DFT results

## nickel trialuminide in Pnma, cementite-type structure, axes c < a < b, in shear on (010) along [100], other stresses relaxed
DFT (r2SCAN) results
strain normal to the plane (at 1.4% shear strain): 0.0 %
strain normal to the plane (at 3.5% shear strain): 0.0 %
strain normal to the plane (at 7% shear strain): 0.0 %
strain normal to the plane (at 10.5% shear strain): 0.0 %
strain normal to the plane (at 14% shear strain): 0.2 %
strain normal to the plane (at 17.5% shear strain): 0.8 %

## Si3N4 in P31c, α-Si3N4-type structure, in shear on (0001) along [-12-10], other stresses relaxed
DFT (r2SCAN) results
remark: the indices depend on the axes' setting, which may be turned 180° about c from the usual one
strain normal to the plane (at 21% shear strain): -1.4 %
strain normal to the plane (at 24.5% shear strain): -2.0 %
strain normal to the plane (at 28% shear strain): -2.8 %
strain normal to the plane (at 29.8% shear strain): -3.3 %
strain normal to the plane (at 30.6% shear strain): -3.8 %